First-principles data

| Formula | Space group | Functional | EF − EV at the p-type doping limit [eV] |
|---|---|---|---|
| Ag₃SbS₄ | I4̄2m | the study of doping limits (r2SCAN, against HSE06's band edges) | 0.11 |
| CaIn2Se4 | Cccm | the study of doping limits (r2SCAN+rVV10, against HSE06's band edges) | 0.36 |